Calculated properties

According to r2SCAN, tetragonal CuPt (P4/mmm) (remark: doubtful: the cell and its end members may not have kept one structure) has an energy of mixing from Pt and Cu in the Fm-3m structure of -155.1 meV/atom.